Computed values

Al6 C1 In3 N8 (#1), mid pair by PBE+D3(BJ) => computed largest energy gap near the Fermi level 1.506 eV, computed HOMO-LUMO gap 0.000 eV
C2 Ge1 O2 S2 Si3 (#1) by LAK => computed band-gap energy 2.91 eV
CdZnSSe (R3m), (11-20) surface, 8.1 Å film by PBE+D3(BJ) => CBM depth below vacuum 4.12 eV
Ge2 Si3 Sn1 (#156) by HSE06@PBE => computed band-gap energy 0.78 eV
Ga2S2Te (I41md), Pb substituting for Ga, 1 in 12 by r2SCAN meta-GGA => net μ_spin per cell 1 μB, largest atomic spin magnetic moment 0.276 μB
Bi1 Ca4 O1 P1 (#107), neutral P_i, relative to the pure elements, supercell of 35 atoms by DFT (PBE) => formation enthalpy 0.91 eV
As1 Mg6 Sb3 (#166) by r2SCAN meta-GGA => enthalpy of formation -0.44 eV atom⁻¹
luzonite-type In3GaAs4 (P-43m), neutral In vacancy, 32-atom cell by DFT-LDA => mean outward relaxation of the nearest neighbours around the defect -0.389 Å, largest displacement of a host atom 0.404 Å